formula & space group & system & theory & surface energy σ [J m⁻²] \\
\hline
Li1 O2 Ta1 & P6$_3$/mmc & (0001) surface & r2SCAN+U & 1.14 \\
Fe3 Ge1 Mn2 & P6$_3$/mmc & (10-10) surface & DFT-r2SCAN & 1.73 \\
In2 O5 Te1 & P2$_1$/c & (110) surface & DFT-r2SCAN & 0.84 \\
In2 Se1 Te1 & R3m & (11-20) surface & DFT-r2SCAN & 0.51 \\